When the band of the symmetric Rh-C stretch of CH3 bonded to two Rh (one mode per cell) at the reacting site after the step OMe* → O* + CH3* (earlier: OMe is adsorbed alone) on pristine Rh(111) slab (1.0 nm² cell) is calculated with PBEsol (remark: the product may have lower forms), the mean internuclear distance r of the bonds taking part in the stretch is 2.117 angstrom.
We ran rev-vdW-DF2 on the reaction Ru(dmpd)2* → Ru(dmpd)* + dmpd* on Ru(0001) precovered with 5.0 H per nm² (1.59 nm² cell, dmpd: 2,4-dimethylpentadienyl) (remark: the barrier may be far too high, as the path may not begin at the reactant's lowest pose; the search may have missed a lower arrangement of the layer; DFT didn't follow the whole path; the saddle is mainly another motion than the bond's breaking) and found that its Ru–C distance in the transition state, breaking bond is 2.33 angstrom, its transition-state imaginary-mode wavenumber with immobile slab atoms, sign dropped is 68 1/cm, its total net Bader charge of the adsorbed species in the TS geometry is -0.04 e and its zero-point energy correction to the forward activation energy is -0.05 eV.
We ran rev-vdW-DF2//r2SCAN+rVV10 on the etch step SOCl2(g) → Cl (on 1 Ga) + SOCl (on 1 P) (SOCl2 breaking its S-Cl bond) on adsorbate-free GaP(110) (1.25 nm² cell) (remark: not checked against measurements) and found that its reaction barrier with respect to the adsorbed reactant is 0.01 eV, its saddle-point energy relative to the separated reactants is -0.71 eV, its reverse activation barrier, E<sub>a</sub>,rev is 0.93 eV and its overall activation energy, taken as the largest climb from any state to a later one is 0.01 eV.
We ran rev-vdW-DF2//r2SCAN+rVV10 on the etch step (*N)2(*NH)Si(OH) + H2O(g) + NH3(g) → (*N)(*NH)Si(OH)2 + *NH + NH3(g) (H2O breaking the Si-N back bond (to *N), with NH3 as the proton's relay) on β-Si<sub>3</sub>N<sub>4</sub>(0001) with a mixed termination of 6.0 NH<sub>2</sub> nm⁻² and 6.0 NH nm⁻² (1.50 nm² cell) (remark: not checked against measurements; a better way to the gas may need less) and found that its energy required to desorb the volatile reaction product is 0.28 eV.
When the reaction CpH* → (Cp)* + H* on Al-terminated D023-ZrAl3(110) is calculated with harmonic transition-state theory on r2SCAN+rVV10//rev-vdW-DF2 (remark: the same calculation in rev-vdW-DF2 missed its lab check on barriers), the log10(k<sub>1</sub>/s⁻¹), forward step, T = 200 °C is 5.2, the log10(k<sub>1</sub>/s⁻¹), forward step, T = 300 °C is 6.6, the log10(k<sub>1</sub>/s⁻¹), forward step, T = 400 °C is 7.6, the 300 °C reverse rate constant per site at unit coverages, log10(k/s⁻¹) is 2.3 and the log10 of the reaction probability per incident gas molecule at 300 °C is -0.7.
When an O vacancy near the interface of amorphous La2O3 on amorphous SiO2 (0.5 Å into the amorphous La2O3 from interface 1, at a site bonded to 2 La + 1 Si, Fermi level at the VBM of amorphous La2O3, against O2 molecules) is calculated with r²SCAN (remark: one site in one model; a nearby site is lower; a lower state of another sort isn't counted; not converged with the cell's size; a lower structure may be missing; not checked against measurements), the defect formation energy in charge state +2 is 3.69 eV.
We ran PBEsol on Ca/Zr co-substituted GaN in the layered hexagonal phase, kept flat, with cation-site fractions of 8.33% and 8.33%, respectively (clamped to the wurtzite phase's (0001) plane at +2% biaxial strain, one quasi-random Ga40Ca4Zr4N48 cell) (remark: not checked against measurements) and found that its a-axis length is 3.335 angstrom and its c lattice parameter is 4.829 angstrom.
When Ca/1T-HfS<sub>2</sub> monolayer with one upper-face S monovacancy (one Ca atom, no substrate) (where it lands from below) is calculated with r2SCAN+rVV10 (remark: this method missed its lab check), the height above the mid-plane of the sheet is -2.94 angstrom.
When a neutral Bi atom on Ge's site in 2×1-reconstructed clean Ge(001) (1.28 nm² cell) is calculated with rev-vdW-DF2//r2SCAN+rVV10 (remark: r2SCAN+rVV10 missed its lab check), the segregation energy to the 2nd atomic layer from the 9th (negative = energetically favored) is -0.64 eV, the third-layer segregation energy between the dimer rows, referenced to the ninth layer, negative if favourable is -0.40 eV, the energy change on moving the atom from the ninth to the third layer, beneath a dimer row is -0.40 eV, the layer-9-to-layer-4 segregation energy, inter-row position, negative values favour segregation is -0.34 eV, the segregation energy from the ninth to the fourth atomic layer (under a dimer row), negative if favourable is -0.29 eV and the segregation energy from the ninth to the sixth atomic layer, negative if favourable is -0.15 eV.
When an O vacancy near the interface of SiO<sub>2</sub> on Si<sub>0.5</sub>Ge<sub>0.5</sub>(001) strained to Si (5.7 Å into the amorphous SiO2 from interface 1, total charge 0, reaction: Si-Si + H2 → Si-H + H-Si) is calculated with RPBE + transition-state theory with a kT/h prefactor (remark: one path at one site in one model; the reactants have a lower arrangement; not checked against measurements), the log10 k<sub>f</sub> (k<sub>f</sub> in s⁻¹, ZPE-corrected) at 125 °C is -9.2 and the log10 k<sub>f</sub> (k<sub>f</sub> in s⁻¹, ZPE-corrected) at 400 °C is 0.1.
When an ordered monolayer of the phosphonic acid C12H27O3P (R-PO(OH)2 → RPO3* + H2, R = dodecyl) on pristine (111) facet of Ni (4.81 molecules per nm², 1 per cell) is calculated with optB88-vdW on rev-vdW-DF2 geometries (remark: not checked against measurements; uncertain by about 0.2 μB), the change in the ferromagnetic slab's spin magnetic moment on monolayer formation is 0.7 μB per molecule.
We ran HSE06 ΔSCF on r2SCAN geometries on a N-site vacancy paired with a Zn substitutional on Ga in hexagonal GaN (charge 0, atom: Zn with 3 N at 1.97 Å, part of the defect) (remark: such values missed their lab check, which had only other elements) and found that its Zn 2p core-level binding energy shift relative to substitutional Zn on the Ga site in charge state -1 is 1.13 eV.
We ran r²SCAN on Ga vacancy point defect near the junction of GaN(0001) and Al<sub>0.5</sub>Ga<sub>0.5</sub>N lattice-coherent with it in the plane (1.6 Å into the Al0.5Ga0.5N from interface 1, the Ga face, (0001), of GaN against Al0.5Ga0.5N, at a site bonded to 4 N) (remark: one site in one model; shallow levels aren't counted) and found that its stable defect charge at E<sub>F</sub> − E<sub>V</sub> = 0, with E<sub>V</sub> that of GaN is 0.00 e and its stable charge state at the CBM of GaN is -3 e.
We ran r²SCAN on the magnesium aluminum oxide MgAl<sub>2</sub>O<sub>4</sub> (space group Fd-3m) (spinel structure, in tension along [100], other stresses relaxed) (remark: past the first instability in r2SCAN) and found that its length of the most stretched Al–O bond at 17.5% tensile strain is 2.198 angstrom, its length of the most stretched Al–O bond at 20% tensile strain is 2.257 angstrom, its length of the most stretched Al–O bond at 22.5% tensile strain is 2.320 angstrom, its length of the most stretched Al–O bond at 25% tensile strain is 2.387 angstrom and its length of the most stretched Al–O bond at 27.5% tensile strain is 2.456 angstrom.
When a Ga atom (neighbours O at 1.83, 1.84 and 1.87 Å; H at 1.62 Å; nearest metal Ga at 3.00 Å; 1.44 Å from the defect) at an O vacancy holding one H (charge -1; as H on metal; the missing O was bonded to 1 In and 3 Ga; nearest metals Ga at 1.4 Å, Ga at 2.0 Å, Ga at 2.3 Å, In at 3.1 Å and Ga at 3.3 Å) in amorphous In-Ga oxide (In:Ga = 1:2) is calculated with r²SCAN (remark: not checked against measurements; a learned potential made the glass; metals trap two of the electrons, and in HSE06 such forms are almost never as stable as charge +1; without the cell's charged background, about 0.2 eV higher per unit of positive charge; with the core hole its sign may differ), the initial-state chemical shift of the Ga 1s binding energy from its mean in the defect-free film is 0.31 eV and the initial-state chemical shift of the Ga 1s XPS binding energy from the same atom's defect-free value is 0.54 eV.
When a Zn atom (bonded to 4 O; 3.83 Å from the defect) at an O vacancy holding one H (charge -1; as H on metal; the missing O was bonded to 3 In and 1 Zn; nearest metals Zn at 1.8 Å, In at 1.9 Å, Zn at 2.0 Å, In at 2.8 Å and In at 3.7 Å) in amorphous In-Zn oxide (In:Zn = 1:3) is calculated with HSE06 on r2SCAN geometries (remark: such values missed their lab check; a learned potential made the glass; it may ionize in a larger cell; metals trap two of the electrons, and in HSE06 such forms are almost never as stable as charge +1; includes a lasting rearrangement of the glass), the ⁶⁷Zn NMR quadrupolar coupling parameter C_Q is -13.5 MHz.